* amorphous In-Ga-Zn oxide (In:Ga:Zn = 1:1:4), O atom (bonded to 3 Zn; to 4 Zn without the defect; 1.61 Å from the defect) at an O vacancy holding one H (charge +1; as H on metal; the missing O was bonded to 4 Zn; nearest metals Zn at 2.1 Å, Zn at 2.3 Å, Zn at 2.4 Å, Zn at 2.6 Å and Zn at 3.3 Å): DFT-r2SCAN (remark: such values missed their lab check; a learned potential made the glass; includes a lasting rearrangement of the glass) electric quadrupole coupling constant C_Q of the O-17 nucleus 4.43 MHz, η<sub>Q</sub> 0.44
* clean Si(001)-2×1, reaction BH3(g) → BH2* + H* (dissociative adsorption) at neighbouring atoms of two dimers in one row (bare Si and bare Si), 2.36 nm² cell: RPBE//r²SCAN+rVV10 (remark: not checked against measurements; the path was followed in a higher electronic state) reaction energy with the separated reactants as the zero of energy, to the product -1.29 eV